Q: What does DFT (PBEsol) give for the (010) surface of monoclinic InAl2AsBi2 (Cm) (8.9 Å thick layer)?
A: The electron affinity is 3.65 eV.

Q: What does hybrid DFT (HSE06) give for the (11-20) surface of hexagonal TiSiC2 (P63mc) (8.1 Å thick layer)?
A: The electron affinity is 3.29 eV.